Calculated properties

formula  system  method  remark  Δ(2γ_int) per solute atom in the Rice-Wang model, solute on the Ru fracture surface (negative = embrittling) [eV]
tungsten at the coincidence interface joining Ru(0001) to a graphene bilayer  a single solute atom per 0.82 nm², 13:16 in-plane cell ratio, misoriented by 13.9°, graphene strained -1%/-1%  rev-vdW-DF2  the same calculation in r2SCAN missed its lab check; an idealized interface, with no sites tried inside the graphene  0.04